Simulation summary

* bare W(110) surface, surface W atom (bonded to 10 W, and to Al of the adsorbate; level with the adsorbate-free surface's top heavy atom) beside intact adsorbed AlCl3, adsorbed at a surface density of 0.88 × 10¹⁴ per cm²: PBEsol ΔSCF on r²SCAN+rVV10 geometries (remark: its lab check passed, but had no case like this; at best metastable, as a reacted form is lower) W 4f7/2 binding energy (referenced to the Fermi level, calibrated to one measured line) 31.05 eV, W 4f7/2 binding energy shift relative to the substrate peak -0.34 eV